Simulation summary

r2SCAN+rVV10 gives a free-standing 6-cation-layer (0001) slab of hexagonal P-3m1 La2O3 (Miller-indexed on a 3.9 × 3.9 × 6.1 Å cell, 2×2 surface supercell, no adsorbates, 1 Y replacing La per 53 Å² cell in the first subsurface cation layer) (remark: not checked against measurements) a solution energy (taking up bixbyite Y2O3 and giving off hexagonal La2O3) of 0.230 eV per Y and a change in the vacuum level difference across the slab relative to the undoped slab (surface closer to the dopants minus surface farther away) of 0.02 eV.

harmonic transition-state theory on rev-vdW-DF2 gives the reaction Ni(iPr-dad)2* → Ni(CH3CH(CH3)NCHCHNC(CH3)CH3)(iPr-dad)* + H* on Al/Ni-terminated NiAl(110) precovered with 1.8 CH3CH(CH2)CH3 per nm² (1.64 nm² cell, iPr-dad: 1,4-diisopropyl-1,4-diazabutadiene) (remark: this method missed its lab check on clean surfaces' barriers; may be too fast, as any rise to the separated fragments isn't counted) a base-10 logarithm of the forward reaction rate constant in s⁻¹ at 200 °C of 5.4, a base-10 logarithm of the forward reaction rate constant in s⁻¹ at 300 °C of 6.7 and a base-10 logarithm of the forward reaction rate constant in s⁻¹ at 400 °C of 7.6.

LAK on r2SCAN geometries predicts that a Ga atom (bonded to 4 O; 3.41 Å from the defect) at interstitial H (charge -1; as H on metal; nearest metals Ga at 1.6 Å, Ga at 2.5 Å, Zn at 2.7 Å, Ga at 2.8 Å and Zn at 3.0 Å) in a-GaZnO (Ga:Zn = 1:1) (remark: such values missed their lab check; a learned potential made the glass; usually not the lowest form at this charge; includes a lasting rearrangement of the glass) has a ⁷¹Ga quadrupolar coupling constant C_Q of 20.3 MHz.

ωB97M-V/SMD//B3LYP-D4 with no outer waters gives aqueous [Fe(CN)2(H2O)4]⁺ (octahedral, doublet, ligand bound by 2 C; ligand, in any protonation state: cyanide) an ε_HOMO of -11.189 eV, a LUMO energy (may be a diffuse state) of -1.128 eV, an implicit-solvent free energy of solvation of -441.6 kJ mol⁻¹ and a dipole moment about the center of mass of 17.43 D.

LAK on r2SCAN geometries gives a Ga atom (bonded to 4 O; 3.65 Å from the defect) at interstitial H (charge -1; as H on metal; nearest metals Ga at 1.6 Å, In at 2.3 Å, Ga at 3.0 Å, In at 3.1 Å and Ga at 3.2 Å) in a-InGaO (In:Ga = 1:5) (remark: such values missed their lab check; a learned potential made the glass; usually not the lowest form at this charge) a ⁷¹Ga quadrupolar coupling constant C_Q of -18.1 MHz.

DFT (PBEsol) gives a (311)-oriented surface of W in Im-3m, No. 229 (miscut from (211), without reconstruction) (remark: not checked against measurements) a vacuum work function of 4.18 eV. When the (311) surface of W (Im-3m) is measured, the work function is 4.55 eV ((311) face, 300 K, thermionic electron beam method).

r2SCAN meta-GGA predicts that an O atom (bonded to 1 In and 3 Zn; 3.83 Å from the defect) at interstitial H (charge +1; as a hydroxyl; nearest metals Zn at 2.4 Å, Zn at 2.4 Å, Zn at 2.5 Å, Zn at 2.6 Å and Zn at 2.7 Å) in a-InZnO (In:Zn = 1:5) (remark: not checked against measurements; a learned potential made the glass; includes a lasting rearrangement of the glass; without the cell's charged background, about 0.2 eV higher per unit of positive charge; with the core hole its sign may differ) has an initial-state contribution to the O 1s binding energy shift from the average over O atoms in the defect-free film of 0.05 eV and an initial-state contribution to the O 1s binding energy shift, referenced to the same atom with no defect present of -0.09 eV.

r2SCAN on r2SCAN+rVV10 geometries predicts that a surface Ga atom (bonded to 3 N, and to Mo of the adsorbate; level with the adsorbate-free surface's top heavy atom) beside intact adsorbed Mo(CO)6 on pristine GaN(10-10) (1.01 nm⁻² coverage) has a ground-state partial charge on Ga from Bader analysis of 1.48 e and a Bader atomic charge q(Ga) in the core-hole final state, hole charge counted of 1.60 e.

DD-PBE0 on HSE06 geometries gives a lanthanum atom occupying a zirconium lattice site neighboring an interstitial hydrogen atom in ZrHfO4 in Pc, No. 7 (polar orthorhombic phase, Hf and Zr in alternate (001) planes, charge -1, spin 1/2, about C1 symmetry, nucleus: Hf with 7 O at 2.06 to 2.23 Å, 3.37 Å from the atom with the most spin) (remark: this charge is never the stable one) a site spin magnetisation (Voronoi-cell integration) of 0.022 electrons.

r2SCAN meta-GGA predicts that cubic BN (F-43m) with Si on 1.56% of the B sites (1.3×10²¹ cm⁻³) (periodic array of neutral dopants, at the undoped r2SCAN lattice, no spin-orbit coupling) (remark: not checked against measurements) has a shift of the valence band maximum on doping, referenced to the host atomic cores of -0.048 eV, a Bloch spectral weight of the VB edge of 99 %, a silicon character of the valence band edge of 0.2 %, a host-core-aligned shift of the conduction band minimum (CBM) with doping of -0.171 eV, a fraction of spectral weight preserved at the conduction band edge of 98 % and a projection of the CBM state onto Si of 6.0 %.

HSE06 hybrid DFT gives Au on Si's site in 3C-SiC in F-43m (3C polytype, charge -2, spin 1/2, about Cs symmetry, nucleus: C with 3 Si at 1.80 to 1.83 Å and 1 Au at 2.14 Å, 3.47 Å from the atom with the most spin, mean of 2 alike) a principal ¹³C hyperfine coupling constant of smallest magnitude of -0.11 MHz, a middle principal component of the carbon-13 HFC tensor (ordered by magnitude) of -0.92 MHz, a largest-magnitude principal value of the ¹³C hyperfine tensor of 24.2 MHz and a core-polarization contribution to the ¹³C isotropic hyperfine coupling constant of -9.44 MHz.

r2SCAN+rVV10 predicts that a short-circuited metal-insulator-metal stack of Rh(110), tetragonal P42/nmc Hf0.5Zr0.5O2(100) and Rh(110) (8 cation planes thick, ordered alloy, clamped to the polar phase's lattice, pseudocubic indices, fourfold axis in the plane along the polar phase's long axis, fcc Rh strained to fit the film, abrupt single-domain model, at the wider of its two interfaces) (remark: not checked against measurements; the film didn't stay uniform, so its phase and any polarization are only the starting ones; the film reconstructed here) has an out-of-plane separation Δz between the film's outermost cations and the electrode's terminating plane of 2.74 Å, an intralayer buckling of the electrode's 1st layer of 0.33 Å, a Q_Bader/A of the electrode's nearer half of 0.18 e/nm², a Bader atomic charge averaged over the film's outermost O atoms of -1.20 e and a max. height of film O above the film's terminating cation layer of 1.01 Å.